{"compound": "BaNd2Mn2O7", "space_group": "I4/mmm", "method": "DFT (r2SCAN)", "bulk modulus [GPa]": 164}
{"compound": "barium indium oxide (Ba5In5O12)", "space_group": "P-1, no. 2", "method": "DFT (r2SCAN)", "bulk modulus [GPa]": 100}
{"compound": "Th5BSb4", "space_group": "I4/m, no. 87", "method": "r²SCAN+rVV10", "bulk modulus [GPa]": 85}
{"compound": "yttrium gallium nitride (Y3GaN2)", "space_group": "P63/mmc, no. 194", "method": "r²SCAN+rVV10", "bulk modulus [GPa]": 116}
{"compound": "intermetallic SrCu", "space_group": "Pm-3m, no. 221", "method": "r²SCAN+rVV10", "bulk modulus [GPa]": 34}
{"compound": "calcium tin fluoride (CaSnF6)", "space_group": "Fm-3m, no. 225", "method": "r²SCAN+rVV10", "bulk modulus [GPa]": 64}
{"compound": "zirconium manganese silicide (ZrMnSi)", "space_group": "Pnma, no. 62", "method": "DFT (r2SCAN)", "bulk modulus [GPa]": 128}
{"compound": "TbRhSb", "space_group": "Pnma", "method": "DFT (r2SCAN)", "bulk modulus [GPa]": 121}